With HSE06, we obtain for the H-S pair ($\mathrm{H_{i}}$–$\mathrm{S_{Si}}$) in diamond cubic elemental silicon in Fd-3m (charge 0, spin 1/2, about C3v symmetry, nucleus: Si with 4 Si at 2.35 to 2.36 Å, 3.86 Å from the atom with the most spin, mean of 3 alike) (remark: the cell is far too small for this state; the isotropic part lacks core polarization) a ²⁹Si principal hyperfine coupling constant (smallest in magnitude) of -21.6 MHz, an intermediate-magnitude principal value of the ²⁹Si hyperfine tensor of -21.9 MHz and a ²⁹Si principal hyperfine coupling constant of largest magnitude of -23.6 MHz.

Calculations on a pair made of H at an interstitial site and a vanadium atom occupying a Si lattice site in 4H-carborundum in P6$_{3}$mc (4H polytype, charge -1, spin 1/2, on the hexagonal site of Si, about Cs symmetry, nucleus: Si with 4 C at 1.85 to 1.89 Å, 3.09 Å from the atom with the most spin, mean of 2 alike) with HSE06 (remark: a mean over unlike nuclei or directions; the isotropic part lacks core polarization) yield a ²⁹Si principal hyperfine coupling constant (smallest in magnitude) of -14.7 MHz, an intermediate-magnitude principal value of the ²⁹Si hyperfine tensor of -15.3 MHz and a ²⁹Si principal hyperfine coupling constant of largest magnitude of -18.4 MHz.